crystal  system  theory  remark  result
α-cristobalite SiO2(101) with 4.9 single silanols per nm²  reaction O-SiMe2(NMe2)* + N2O → O-SiMe(NMe2)(OMe)* + N2 (oxidant's insertion; following O-H* + SiMe2(NMe2)2 → O-SiMe2(NMe2)* + HNMe2; the grafted Si is bonded to one O of the surface), 1.63 nm² cell  transition-state theory on RPBE//r²SCAN+rVV10  not checked against measurements  lg(r/s⁻¹) per free surface site, gas → TS, 1 Torr, 100 °C -36.5; lg(r/s⁻¹) per free surface site, gas → TS, 1 Torr, 200 °C -28.2; lg(r/s⁻¹) per free surface site, gas → TS, 1 Torr, 300 °C -22.7; lg(r/s⁻¹) per free surface site, gas → TS, 1 Torr, 400 °C -18.9
bare silicon (001) wafer surface, 2×1 reconstructed  reaction SiH2Cl2(g) → SiHCl2* + H* (dissociative adsorption; SiHCl2 goes to the Ge atom and H to the Si atom) at neighbouring atoms of two dimers in one row (bare Si and bare Ge), 2.36 nm² surface cell  transition-state theory on rev-vdW-DF2//r²SCAN+rVV10  r2SCAN+rVV10 missed its lab check on barriers; the path was followed in a higher electronic state  lg(r/s⁻¹) per free surface site, gas → TS, 1 Torr, 400 °C 1.1; lg(r/s⁻¹) per free surface site, gas → TS, 1 Torr, 600 °C 1.2; lg(r/s⁻¹) per free surface site, gas → TS, 1 Torr, 800 °C 1.3; lg(r/s⁻¹) per free surface site, gas → TS, 1 Torr, 1000 °C 1.4; log10 of the rate coefficient in s⁻¹ for crossing the barrier out of the adsorbed state at 400 °C 9.0; log10 of the rate coefficient in s⁻¹ for crossing the barrier out of the adsorbed state at 600 °C 9.6
clean Si(001)-2×1, strained by −1.5% in its plane  reaction Si2H6(g) → SiH3* + SiH3* (dissociative adsorption; the two halves go to facing atoms of two dimer rows) at whichever two nearby dimer atoms give the lowest path (bare Si and bare Si), 2.29 nm² cell  transition-state theory on RPBE//r²SCAN+rVV10  r2SCAN+rVV10 missed its lab check on barriers; a state with two lone dangling bonds may have a lower, spin-polarized form  lg(r/s⁻¹) per free surface site, gas → TS, 1 Torr, 400 °C -4.5; lg(r/s⁻¹) per free surface site, gas → TS, 1 Torr, 600 °C -2.9; lg(r/s⁻¹) per free surface site, gas → TS, 1 Torr, 800 °C -2.0; lg(r/s⁻¹) per free surface site, gas → TS, 1 Torr, 1000 °C -1.3
clean Ge(001)-(2×1) under −1.5% biaxial strain  reaction SiH4(g) → SiH3* + H* (dissociative adsorption) at the two atoms of one dimer (bare Ge and bare Ge), 2.48 nm² surface cell  transition-state theory on RPBE//r²SCAN+rVV10  r2SCAN+rVV10 missed its lab check on barriers  lg(r/s⁻¹) per free surface site, gas → TS, 1 Torr, 300 °C -4.1; lg(r/s⁻¹) per free surface site, gas → TS, 1 Torr, 400 °C -3.0; lg(r/s⁻¹) per free surface site, gas → TS, 1 Torr, 500 °C -2.1
otherwise H-covered 4H-SiC(000-1)  reaction C2H2(g) → C2H2* (addition to dangling bonds; one C atom bonds to the bare site) at a bare C atom, neighbouring C site occupied by H, cell area 0.98 nm²  transition-state theory on HSE06-D3(BJ)//r²SCAN+rVV10 with a ωB97M-V cluster correction  r2SCAN+rVV10 missed its lab check on barriers  lg(r/s⁻¹) per free surface site, gas → TS, 1 Torr, 1100 °C 3.6; lg(r/s⁻¹) per free surface site, gas → TS, 1 Torr, 1350 °C 3.7; lg(r/s⁻¹) per free surface site, gas → TS, 1 Torr, 1600 °C 3.8